Relaxed structures from a DFT study of V on Si's site at the 90° Shockley partial in Si (Fd-3m)

They can include metastable forms and reference structures, such as a clean host or a free molecule. Learned potentials proposed many of the starting structures, and made any amorphous part.

The defect in the dipole's cell (Si575V, net moment 1 μB), relaxed in r2SCAN:
576
Lattice="18.8433 -18.9121 -0.0004 21.0148 18.9121 -0.0003 0 0 15.3992" pbc="T T T"
Si 23.081 -12.992 0.044
Si 18.669 -12.2 0.042
Si 25.253 -12.159 0.034
Si 11.93 -9.843 0.036
Si 14.17 -9.044 0.001
Si 30.716 5.807 0.046
Si 26.254 9.059 0.002
Si 15.186 9.84 -0.001
Si 21.783 9.851 0.002
Si 28.493 9.861 0.036
Si 21.005 -16.151 0.109
Si 16.552 -15.347 0.101
Si 16.454 -12.987 0.053
Si 7.474 -6.653 0.057
Si 9.705 -5.785 0.05
Si 9.697 -3.369 0.071
Si 31.726 -2.883 0.147
Si 5.062 -2.747 0.116
Si 35.355 2.76 0.118
Si 8.646 2.895 0.128
Si 30.724 3.395 0.062
Si 4.338 3.568 0.105
Si 32.949 6.671 0.054
Si 15.145 12.176 0.061
Si 21.748 12.212 0.05
Si 17.32 13.003 0.065
Si 23.964 12.999 0.056
Si 23.865 15.359 0.105
Si 19.373 16.159 0.138
Si 37.937 -0.391 0.208
Si 2.478 0.404 0.204
Si 17.181 15.353 0.154
Si 4.735 -0.392 0.268
Si 35.682 0.403 0.273
Si 31.324 -0.597 0.536
Si 9.089 0.617 0.535
Si 29.045 -0.569 1.374
Si 11.36 0.627 1.421
Si 28.589 -2.825 1.678
Si 15.747 -0.395 1.685
Si 22.422 -0.386 1.74
Si 18.009 0.395 1.744
Si 24.685 0.404 1.677
Si 26.367 -5.92 1.828
Si 26.408 -3.583 1.773
Si 13.151 -3.472 1.822
Si 19.912 -3.539 1.818
Si 15.453 -2.741 1.813
Si 22.152 -2.735 1.804
Si 18.287 2.744 1.809
Si 24.977 2.75 1.809
Si 11.775 2.909 1.781
Si 27.277 3.484 1.815
Si 13.99 3.595 1.798
Si 20.523 3.55 1.819
Si 14.051 5.934 1.84
Si 15.295 -9.834 1.931
Si 21.945 -9.844 1.914
Si 28.509 -9.805 1.858
Si 17.527 -9.052 1.917
Si 24.14 -9.038 1.901
Si 30.689 -6.775 1.887
Si 17.562 -6.689 1.872
Si 24.163 -6.693 1.856
Si 13.086 -5.852 1.879
Si 19.796 -5.898 1.86
Si 20.63 5.91 1.864
Si 27.338 5.865 1.876
Si 16.256 6.704 1.864
Si 22.863 6.701 1.873
Si 9.682 6.792 1.856
Si 16.277 9.048 1.912
Si 22.896 9.064 1.92
Si 11.885 9.814 1.863
Si 25.128 9.849 1.932
Si 18.473 9.855 1.923
Si 17.692 -16.14 2.033
Si 19.89 -15.348 2.025
Si 13.091 -13.008 1.986
Si 19.784 -12.993 1.973
Si 15.319 -12.204 1.972
Si 21.982 -12.198 1.963
Si 10.814 -9.021 1.962
Si 10.827 -6.617 1.963
Si 32.876 -5.989 2
Si 6.316 -5.884 1.987
Si 6.242 -3.512 2.027
Si 8.464 -2.648 2.032
Si 31.953 2.681 2.026
Si 5.435 2.767 2.041
Si 34.178 3.533 2.026
Si 7.564 3.657 2.04
Si 7.503 5.988 1.965
Si 29.595 6.634 1.961
Si 29.609 9.038 1.962
Si 18.433 12.209 1.975
Si 25.103 12.22 1.974
Si 20.632 13.004 1.981
Si 20.524 15.36 2.034
Si 22.723 16.153 2.036
Si 32.706 -3.66 2.122
Si 34.876 -2.765 2.094
Si 1.405 -0.399 2.122
Si 39.011 0.412 2.124
Si 34.605 -0.405 2.222
Si 5.803 0.421 2.216
Si 8.084 -0.311 2.395
Si 32.341 0.349 2.38
V 30.01 -3.865 3.335
Si 12.375 -0.304 3.416
Si 28.057 0.311 3.399
Si 25.763 -0.4 3.575
Si 14.669 0.405 3.585
Si 16.557 -3.537 3.744
Si 23.223 -3.528 3.735
Si 18.821 -2.75 3.738
Si 25.453 -2.746 3.713
Si 12.025 -2.645 3.739
Si 19.087 -0.398 3.675
Si 21.343 0.409 3.672
Si 14.998 2.749 3.714
Si 28.401 2.653 3.734
Si 21.611 2.76 3.739
Si 17.22 3.54 3.738
Si 23.873 3.548 3.74
Si 10.772 3.757 3.732
Si 18.639 -9.839 3.847
Si 25.213 -9.839 3.832
Si 27.407 -9.073 3.786
Si 20.854 -9.046 3.835
Si 27.376 -6.758 3.768
Si 14.199 -6.664 3.808
Si 20.888 -6.687 3.79
Si 16.454 -5.899 3.792
Si 23.103 -5.884 3.778
Si 17.323 5.896 3.783
Si 23.97 5.912 3.792
Si 10.777 6.062 3.77
Si 12.995 6.742 3.767
Si 19.537 6.7 3.794
Si 26.225 6.679 3.805
Si 12.995 9.063 3.788
Si 19.568 9.059 3.841
Si 15.193 9.833 3.842
Si 16.553 -15.346 3.95
Si 16.455 -12.986 3.903
Si 23.076 -12.998 3.895
Si 18.671 -12.2 3.892
Si 25.249 -12.17 3.885
Si 11.93 -9.844 3.886
Si 14.169 -9.044 3.852
Si 7.473 -6.652 3.906
Si 29.594 -6.142 3.859
Si 9.704 -5.785 3.9
Si 9.695 -3.37 3.92
Si 30.727 3.389 3.922
Si 30.717 5.804 3.9
Si 32.949 6.67 3.906
Si 26.253 9.059 3.852
Si 21.783 9.852 3.851
Si 28.492 9.861 3.886
Si 15.164 12.167 3.9
Si 21.749 12.213 3.898
Si 17.335 13.003 3.907
Si 23.965 13 3.905
Si 21.003 -16.153 3.959
Si 5.062 -2.747 3.965
Si 35.355 2.762 3.964
Si 8.646 2.896 3.978
Si 4.336 3.564 3.955
Si 17.219 15.356 3.969
Si 23.865 15.36 3.951
Si 19.4 16.164 3.959
Si 4.735 -0.392 4.117
Si 37.938 -0.39 4.055
Si 2.477 0.402 4.053
Si 35.681 0.405 4.122
Si 31.875 -2.75 4.212
Si 31.337 -0.501 4.391
Si 9.089 0.618 4.385
Si 29.066 -0.689 5.221
Si 11.36 0.628 5.271
Si 28.884 -3.045 5.392
Si 15.746 -0.395 5.534
Si 24.685 0.403 5.523
Si 26.584 -3.595 5.58
Si 22.148 -2.735 5.65
Si 22.421 -0.385 5.589
Si 18.009 0.396 5.593
Si 11.775 2.909 5.631
Si 13.99 3.596 5.646
Si 28.52 -9.799 5.712
Si 17.562 -6.688 5.721
Si 24.164 -6.693 5.709
Si 13.085 -5.852 5.729
Si 19.795 -5.897 5.709
Si 26.368 -5.921 5.689
Si 13.15 -3.472 5.672
Si 19.91 -3.539 5.666
Si 15.452 -2.74 5.662
Si 18.286 2.745 5.659
Si 24.975 2.749 5.658
Si 27.275 3.485 5.662
Si 20.522 3.551 5.668
Si 14.051 5.935 5.688
Si 20.629 5.91 5.713
Si 27.337 5.865 5.725
Si 16.257 6.703 5.714
Si 22.862 6.702 5.722
Si 9.685 6.797 5.708
Si 11.913 9.782 5.729
Si 13.094 -13.007 5.837
Si 19.785 -12.992 5.824
Si 15.32 -12.203 5.822
Si 21.983 -12.198 5.813
Si 15.296 -9.833 5.781
Si 21.947 -9.843 5.765
Si 17.528 -9.051 5.767
Si 10.813 -9.021 5.812
Si 24.144 -9.038 5.752
Si 30.758 -6.819 5.754
Si 10.826 -6.617 5.813
Si 32.927 -5.991 5.836
Si 6.315 -5.884 5.837
Si 7.506 5.99 5.816
Si 29.594 6.635 5.812
Si 16.278 9.047 5.761
Si 29.608 9.039 5.812
Si 22.895 9.065 5.77
Si 25.127 9.85 5.781
Si 18.474 9.855 5.771
Si 18.437 12.209 5.824
Si 25.103 12.221 5.823
Si 20.635 13.005 5.83
Si 17.692 -16.14 5.884
Si 19.89 -15.348 5.875
Si 6.241 -3.512 5.877
Si 35.053 -2.743 5.943
Si 8.463 -2.648 5.882
Si 31.965 2.685 5.891
Si 5.436 2.768 5.891
Si 34.188 3.535 5.879
Si 7.566 3.659 5.891
Si 20.522 15.36 5.879
Si 22.722 16.153 5.882
Si 32.954 -3.665 6.012
Si 1.406 -0.399 5.972
Si 39.012 0.412 5.973
Si 34.624 -0.403 6.08
Si 5.803 0.421 6.066
Si 8.084 -0.311 6.244
Si 32.352 0.357 6.273
Si 28.057 0.288 7.218
Si 12.374 -0.304 7.266
Si 25.767 -0.407 7.415
Si 14.669 0.407 7.434
Si 29.671 -3.748 7.506
Si 25.503 -2.759 7.495
Si 19.086 -0.397 7.524
Si 21.342 0.41 7.52
Si 27.424 -9.05 7.639
Si 20.887 -6.687 7.639
Si 27.432 -6.731 7.613
Si 29.651 -6.05 7.639
Si 16.454 -5.9 7.641
Si 23.102 -5.884 7.625
Si 16.556 -3.537 7.593
Si 23.255 -3.53 7.553
Si 18.819 -2.749 7.585
Si 12.024 -2.645 7.589
Si 28.402 2.639 7.567
Si 14.997 2.75 7.564
Si 21.61 2.761 7.588
Si 17.22 3.54 7.588
Si 23.872 3.549 7.589
Si 10.772 3.755 7.583
Si 17.322 5.896 7.634
Si 23.969 5.912 7.641
Si 10.779 6.06 7.621
Si 13.002 6.726 7.626
Si 19.537 6.701 7.644
Si 23.082 -12.992 7.745
Si 18.672 -12.199 7.743
Si 25.255 -12.159 7.735
Si 11.929 -9.845 7.736
Si 18.64 -9.838 7.697
Si 25.227 -9.825 7.682
Si 14.169 -9.045 7.701
Si 20.855 -9.045 7.684
Si 14.199 -6.664 7.658
Si 26.224 6.68 7.654
Si 13.009 9.042 7.655
Si 19.568 9.059 7.691
Si 26.252 9.061 7.701
Si 15.201 9.829 7.697
Si 21.782 9.853 7.7
Si 28.491 9.862 7.736
Si 21.75 12.213 7.749
Si 21.005 -16.151 7.809
Si 16.557 -15.344 7.802
Si 16.457 -12.984 7.753
Si 7.471 -6.652 7.757
Si 9.703 -5.785 7.75
Si 9.693 -3.369 7.771
Si 5.061 -2.747 7.814
Si 35.361 2.765 7.819
Si 8.646 2.895 7.829
Si 30.723 3.389 7.773
Si 4.338 3.568 7.805
Si 30.715 5.804 7.75
Si 32.948 6.668 7.756
Si 15.176 12.163 7.757
Si 17.348 13.002 7.762
Si 23.965 13.001 7.755
Si 23.863 15.36 7.801
Si 19.445 16.167 7.832
Si 31.781 -2.885 7.877
Si 37.948 -0.39 7.909
Si 2.478 0.403 7.903
Si 17.28 15.355 7.851
Si 4.735 -0.392 7.967
Si 35.692 0.41 7.978
Si 31.337 -0.601 8.24
Si 9.088 0.617 8.235
Si 29.06 -0.617 9.092
Si 11.36 0.627 9.122
Si 28.663 -2.905 9.412
Si 15.745 -0.394 9.383
Si 22.423 -0.386 9.434
Si 18.008 0.397 9.443
Si 24.686 0.399 9.364
Si 26.375 -5.923 9.53
Si 26.448 -3.585 9.468
Si 13.149 -3.472 9.521
Si 19.921 -3.539 9.504
Si 15.451 -2.74 9.511
Si 22.167 -2.738 9.476
Si 18.285 2.746 9.509
Si 24.977 2.746 9.502
Si 11.776 2.908 9.482
Si 27.278 3.478 9.502
Si 13.992 3.59 9.501
Si 20.521 3.552 9.518
Si 14.055 5.927 9.547
Si 15.295 -9.835 9.631
Si 21.948 -9.842 9.614
Si 28.52 -9.8 9.562
Si 17.527 -9.051 9.616
Si 24.144 -9.036 9.601
Si 30.74 -6.794 9.571
Si 17.561 -6.688 9.57
Si 24.169 -6.692 9.554
Si 13.085 -5.852 9.578
Si 19.795 -5.897 9.557
Si 20.628 5.912 9.564
Si 27.338 5.862 9.57
Si 16.259 6.701 9.567
Si 22.861 6.703 9.571
Si 9.685 6.796 9.558
Si 16.282 9.045 9.617
Si 22.894 9.066 9.62
Si 11.905 9.803 9.568
Si 18.477 9.853 9.626
Si 25.125 9.852 9.63
Si 17.695 -16.139 9.735
Si 19.892 -15.347 9.726
Si 13.091 -13.012 9.687
Si 19.786 -12.991 9.674
Si 15.318 -12.205 9.672
Si 21.984 -12.197 9.663
Si 10.813 -9.022 9.662
Si 10.826 -6.617 9.662
Si 32.917 -5.983 9.682
Si 6.313 -5.884 9.688
Si 6.237 -3.512 9.729
Si 8.461 -2.648 9.733
Si 31.959 2.664 9.732
Si 5.436 2.768 9.741
Si 34.18 3.529 9.728
Si 7.565 3.659 9.741
Si 7.506 5.991 9.666
Si 29.593 6.635 9.662
Si 29.607 9.039 9.662
Si 18.442 12.207 9.68
Si 25.101 12.222 9.675
Si 20.639 13.004 9.684
Si 20.546 15.36 9.748
Si 22.738 16.154 9.744
Si 32.868 -3.652 9.779
Si 34.993 -2.754 9.764
Si 1.41 -0.399 9.824
Si 39.017 0.413 9.827
Si 34.62 -0.407 9.923
Si 5.802 0.421 9.916
Si 8.083 -0.311 10.095
Si 32.339 0.327 10.1
Si 12.375 -0.305 11.116
Si 28.048 0.319 11.087
Si 25.756 -0.394 11.27
Si 14.67 0.403 11.286
Si 29.655 -3.745 11.37
Si 16.56 -3.537 11.438
Si 23.207 -3.528 11.418
Si 18.825 -2.75 11.427
Si 25.428 -2.738 11.383
Si 12.026 -2.646 11.439
Si 19.087 -0.398 11.372
Si 21.343 0.408 11.366
Si 14.999 2.746 11.417
Si 28.398 2.66 11.424
Si 21.611 2.76 11.436
Si 17.221 3.539 11.44
Si 23.873 3.547 11.435
Si 10.772 3.756 11.433
Si 18.638 -9.84 11.546
Si 25.225 -9.824 11.531
Si 20.853 -9.047 11.533
Si 27.422 -9.049 11.486
Si 14.199 -6.664 11.507
Si 20.886 -6.688 11.487
Si 27.425 -6.729 11.462
Si 29.644 -6.049 11.475
Si 16.454 -5.899 11.49
Si 23.101 -5.885 11.473
Si 17.323 5.896 11.488
Si 23.97 5.911 11.488
Si 10.778 6.061 11.471
Si 12.997 6.739 11.473
Si 19.537 6.7 11.496
Si 26.223 6.681 11.498
Si 13 9.059 11.497
Si 19.568 9.059 11.546
Si 26.252 9.062 11.548
Si 15.196 9.835 11.545
Si 16.455 -12.986 11.603
Si 23.082 -12.991 11.594
Si 18.67 -12.2 11.592
Si 25.254 -12.158 11.584
Si 11.929 -9.845 11.585
Si 14.169 -9.045 11.551
Si 7.472 -6.651 11.606
Si 9.704 -5.785 11.6
Si 9.694 -3.369 11.62
Si 30.727 3.385 11.617
Si 30.717 5.801 11.598
Si 32.948 6.668 11.605
Si 21.783 9.852 11.554
Si 28.491 9.863 11.585
Si 15.165 12.169 11.603
Si 21.748 12.213 11.604
Si 17.337 13.003 11.609
Si 23.964 13 11.609
Si 21.005 -16.151 11.66
Si 16.554 -15.346 11.651
Si 31.772 -2.887 11.702
Si 5.062 -2.748 11.672
Si 35.357 2.761 11.666
Si 8.646 2.896 11.678
Si 4.338 3.568 11.655
Si 17.239 15.356 11.681
Si 23.864 15.359 11.664
Si 19.415 16.163 11.674
Si 4.736 -0.392 11.819
Si 37.942 -0.391 11.757
Si 2.479 0.404 11.756
Si 35.685 0.405 11.824
Si 31.333 -0.604 12.085
Si 9.089 0.618 12.085
Si 29.057 -0.61 12.943
Si 11.36 0.627 12.971
Si 28.635 -2.896 13.25
Si 15.748 -0.397 13.234
Si 24.679 0.407 13.221
Si 26.426 -3.584 13.319
Si 22.136 -2.733 13.339
Si 22.417 -0.384 13.286
Si 18.011 0.394 13.293
Si 11.776 2.908 13.331
Si 13.99 3.595 13.349
Si 28.517 -9.798 13.41
Si 24.141 -9.037 13.45
Si 30.728 -6.781 13.421
Si 17.561 -6.689 13.42
Si 24.163 -6.693 13.404
Si 13.086 -5.852 13.428
Si 19.794 -5.898 13.407
Si 26.367 -5.923 13.379
Si 13.153 -3.472 13.37
Si 19.902 -3.539 13.36
Si 15.457 -2.742 13.36
Si 18.288 2.743 13.359
Si 24.973 2.754 13.355
Si 20.525 3.549 13.368
Si 27.27 3.498 13.352
Si 14.051 5.934 13.393
Si 20.631 5.908 13.414
Si 27.335 5.875 13.418
Si 16.255 6.706 13.417
Si 22.864 6.699 13.422
Si 9.684 6.798 13.407
Si 11.898 9.813 13.417
Si 13.09 -13.013 13.536
Si 19.784 -12.992 13.523
Si 15.317 -12.206 13.521
Si 21.982 -12.198 13.512
Si 15.294 -9.835 13.48
Si 21.945 -9.843 13.463
Si 17.526 -9.052 13.465
Si 10.814 -9.02 13.511
Si 10.827 -6.616 13.512
Si 32.906 -5.98 13.532
Si 6.316 -5.884 13.538
Si 7.506 5.991 13.515
Si 29.594 6.637 13.508
Si 29.608 9.04 13.51
Si 16.274 9.051 13.468
Si 22.897 9.063 13.471
Si 25.128 9.848 13.481
Si 18.47 9.856 13.476
Si 18.428 12.211 13.531
Si 25.104 12.219 13.525
Si 20.627 13.005 13.536
Si 17.692 -16.141 13.585
Si 19.889 -15.348 13.576
Si 32.843 -3.65 13.623
Si 6.244 -3.513 13.579
Si 34.971 -2.758 13.613
Si 8.465 -2.648 13.583
Si 31.957 2.662 13.58
Si 5.437 2.769 13.59
Si 34.178 3.526 13.577
Si 7.566 3.66 13.59
Si 20.508 15.36 13.6
Si 22.712 16.152 13.596
Si 1.405 -0.399 13.674
Si 39.012 0.41 13.675
Si 34.615 -0.409 13.771
Si 5.804 0.422 13.766
Si 8.084 -0.311 13.945
Si 32.336 0.324 13.946
Si 28.04 0.351 14.921
Si 12.376 -0.304 14.965
Si 25.756 -0.391 15.12
Si 14.671 0.405 15.134
Si 29.599 -3.719 15.214
Si 25.416 -2.737 15.235
Si 19.087 -0.399 15.225
Si 21.343 0.408 15.222
Si 27.417 -9.049 15.335
Si 20.885 -6.689 15.338
Si 27.419 -6.728 15.311
Si 29.629 -6.028 15.326
Si 16.455 -5.9 15.341
Si 23.098 -5.884 15.323
Si 16.558 -3.538 15.294
Si 23.197 -3.527 15.268
Si 18.822 -2.75 15.287
Si 12.028 -2.646 15.288
Si 14.998 2.748 15.264
Si 28.394 2.682 15.267
Si 21.611 2.759 15.289
Si 17.221 3.539 15.288
Si 23.873 3.548 15.29
Si 10.772 3.755 15.281
Si 17.323 5.896 15.334
Si 23.971 5.911 15.341
Si 10.777 6.06 15.319
Si 12.994 6.741 15.321
Si 19.538 6.699 15.344
Si 12.992 9.062 15.345
Si 18.637 -9.84 15.396
Si 25.222 -9.825 15.38
Si 20.852 -9.047 15.383
Si 14.2 -6.664 15.357
Si 26.225 6.678 15.355
Si 19.568 9.059 15.392
